Simulation summary

Q: What does PBEsol give for diffusion of the interstitial H along the coincidence interface of tetragonal MoSi2(110) with Ta-terminated WC-type TaN(0001) (near-coincidence 4:9 cell, rotated through 0.1°, TaN layer under 2.8% and 2.5% in-plane strain) (remark: the same calculation in r2SCAN missed its lab check; an idealized interface)?
A: The E_m along [-111] is 0.63 eV, the migration barrier in the plane, perpendicular to [-111] is 0.63 eV, the migration barrier along the easiest direction, referenced to bulk is 0.21 eV and the migration barrier in the easiest direction minus the bulk's, plus the segregation energy is -0.79 eV.

Task: estimate the PBEsol on r2SCAN geometries result for Ge_Cu substitutional defect in amorphous Cu50Ta50 (mean of the per-site values) (remark: not checked against measurements; a learned potential made the glass; only 2 sites gave a value).
Answer: site-substitution energy against elemental bulk Ge and Cu -0.74 eV

Task: estimate the r2SCAN+rVV10 result for the etch step CH2F2(g) → CH2F (on 1 Cu) + F (on 1 Cu), with the surface's Cu-Cu and Cu-Cu formed (CH2F2 breaking its C-F bond) on uncovered Cu2O (111) crystal face (in-plane cell area of 1.24 nm²) (remark: the saddle covers only a later part of the step; the surface is metastable, as it has a lower form; charges from the smooth valence density).
Answer: Bader charge of the reacting Cu atom at the transition state 0.58 e, Bader charge of the reacting O atom at the transition state -1.04 e, Bader charge of the reacting C atom at the transition state 0.64 e and Bader charge of the reacting F atom at the transition state -0.64 e

Task: estimate the r2SCAN+rVV10 on r2SCAN geometries result for amorphous TiO2 with one added Y atom (charge q = +3, E_F − E_VBM = E_g/2, mean of the per-cell minimum-energy sites) (remark: not checked against measurements; a learned potential made the glass; the glass settled further in some cells).
Answer: E_sol (ref. bulk Y) -9.71 eV and dissolution energy with respect to a free Y atom -14.04 eV

Task: estimate the PBE0-D3(BJ)/SMD//B3LYP-D4 with no outer waters result for the reaction [Zn(C3H4N2)2(H2O)4]²⁺ + C3H4N2 ⇌ [Zn(C3H4N2)3(H2O)3]²⁺ + H2O in aqueous solution (ligand, in any protonation state: imidazole) (remark: the same calculation in ωB97M-V/SMD missed its lab check; the method's mean absolute error on like measurements is 10.0 log units).
Answer: log K for binding at 25 °C 3.0

Task: estimate the LAK on r2SCAN geometries result for the P-4m2 phase of InAlP2 in which cadmium substitutes for 12.5% of the indium atoms (1.4×10²¹ dopants per cm³) (neutral dopants arranged periodically in an ordered alloy, fixed undoped r2SCAN cell, without spin-orbit interaction) (remark: not checked against measurements).
Answer: energy difference between the valence band edge and the Fermi level (E_v − E_F) 0.249 eV and Fermi level position below the conduction band minimum 2.519 eV

Q: What does r2SCAN with a full core hole give for an O atom (neighbours Ga at 1.83 Å (which has 5 O), Ga at 1.86 Å (5 O), In at 2.17 Å (6 O)) in a-InGaO (In:Ga = 1:2) (melt-quench model no. 6, without defects, 1 eV smearing, energy calibration from the experimental ZnO peak position) (remark: such values missed their lab check; a learned potential made the glass)?
A: The onset energy of the oxygen K-edge NEXAFS spectrum at the 0.25 Mb level is 532.30 eV, the E_centroid (O K-edge XAS, 528–548 eV) is 538.99 eV, the O K-edge XAS peak position (1st of 2 peaks) is 534.2 eV and the energy of the 2nd of 2 peaks in the O K-edge XANES is 539.2 eV.

Q: What does LDA on r2SCAN+rVV10 geometries give for a polar Pca2_1 HfO2(001) slab between the Ti faces of two TiN(111) electrodes shorted together (8 cation planes thick, rock-salt TiN strained to fit the film, abrupt single-domain model, polarization counted from cubic fluorite, with 1/2 O removed for each outermost cation at its top interface, polarized away from the top interface) (remark: not checked against measurements)?
A: The ΔΦ_Bn (top interface, vs. stoichiometric interface) is 0.06 eV.

Q: What does HSE06 give for an interstitial W atom in rhombohedral lanthanum aluminum oxide (R-3c) (μ_i = μ_i(pure element) for every species) (remark: a lower state may be missing; a hybrid suits this metal reservoir poorly; not checked against measurements)?
A: The formation energy at the VBM for charge state +2 is 3.97 eV, the formation energy at the VBM for charge state +1 is 7.58 eV, the formation energy at the VBM for charge state 0 is 11.82 eV and the formation energy at the VBM for charge state -1 is 16.50 eV.

Task: estimate the PBEsol result for the band of the symmetric Si-N stretch of N bonded to Hf and two Si (one mode per cell) at the reacting site before the step N-H* + N-Hf(NH2)3* → (N)2Hf(NH2)2* + NH3 (earlier: HfCl4 binds at N-H and loses Cl as HCl, then NH3 replaces the grafted group's Cl with NH2, releasing HCl (three times)) on (0001) surface of β-Si3N4 bearing 6.0 NH2 and 6.0 NH per square nanometer (simulation cell of 1.5 nm²).
Answer: average length of the stretching bonds 1.702 Å

Q: What does r2SCAN give for a Ga atom (bonded to 5 O; 3.72 Å from the defect) at an O vacancy (charge +2; the missing O was bonded to 2 Ga; nearest metals Ga at 2.5 Å, Ga at 2.9 Å, Ga at 3.2 Å, Ga at 3.4 Å and Ga at 3.6 Å) in amorphous Ga2O3 (remark: not checked against measurements; a learned potential made the glass; includes a lasting rearrangement of the glass; without the cell's charged background, about 0.2 eV higher per unit of positive charge; with the core hole its sign may differ)?
A: The initial-state Ga 1s core-level binding energy shift relative to the Ga average in the defect-free film is 0.70 eV and the initial-state Ga 1s core-level binding energy shift relative to the same atom in the defect-free structure is 0.70 eV.

Task: estimate the harmonic transition-state theory on optB88-vdW//rev-vdW-DF2 result for the reaction SiH3Cl* → SiH3* + Cl* on Si-terminated tetragonal MoSi2(112) precovered with 4.0 N(CH3)2 per nm² (1.24 nm² cell) (remark: the same calculation in rev-vdW-DF2 missed its lab check on clean surfaces' barriers; an adsorbed state may be short-lived; the barrier may be too low, as DFT didn't follow the whole path).
Answer: log10 of the backward rate constant in site⁻¹ s⁻¹ at 300 °C and unit coverages -4.3

Task: estimate the r2SCAN ΔSCF on r2SCAN+rVV10 geometries result for an O atom (in C3MnO3; bonded to C; one of 3 alike) of the adsorbed product of the step O-H* + Mn(MeCp)(CO)3 → O-Mn(CO)3* + MeCpH on α-cristobalite SiO2(101) with 4.9 single silanols per nm² (coverage 0.61 per nm²) (remark: its lab check passed, but had no case like this; the product may have lower forms).
Answer: binding energy E_b of the oxygen 1s level with respect to the vacuum level of the surface without adsorbates (calibrated to one measured line) 539.02 eV, binding energy offset of the oxygen 1s photoemission peak from the substrate's own peak 1.05 eV, initial-state O 1s chemical shift referenced to the substrate signal 1.55 eV and final-state term of ΔE_B(O 1s) relative to the substrate peak -0.50 eV

Q: What does HSE06 give for an oxygen vacancy near the a-SiO2/β-Ga2O3(-201) interface (1.7 Å into the β-Ga2O3 from interface 2, at a site bonded to 3 Ga, Fermi level at the VBM of β-Ga2O3, against O2 molecules) (remark: one site in one model; a nearby site is lower; a lower state of another sort isn't counted; not converged with the cell's size; not checked against measurements)?
A: The formation energy for a defect charge of +2 is -2.07 eV.

Task: estimate the HSE06 ΔSCF result for an O atom (bonded to 1 Si at 1.61 Å, 1 Hf at 2.17 Å and 1 Zr at 2.35 Å; 4.1 Å from the defect's centre; 0.1 Å into the amorphous SiO2 from the interface) at an O vacancy (charge +2; 3.0 Å into the orthorhombic Hf0.5Zr0.5O2 from the interface) in a stack of (100)-oriented orthorhombic Hf0.5Zr0.5O2 on amorphous SiO2 (remark: atoms' shifts narrowly missed their lab check; one small model of the interface; the alloy is an ordered stand-in).
Answer: E_B(O 1s, with defect) − E_B(O 1s, same atom without defect) 1.35 eV

Q: What does BEEF-vdW on rev-vdW-DF2 geometries give for an ordered monolayer of the alkyne C10H18 (Si-H* + R-C≡CH → Si-CH=CHR*, R = octyl) on Si(110) with a full monolayer of atomic H in atop positions (remark: not checked against measurements; a small difference, which magnifies errors)?
A: The grafting energy per additional molecule between grafting densities of 3.19 and 4.79 nm⁻² (negative = favourable) is -2.3 eV.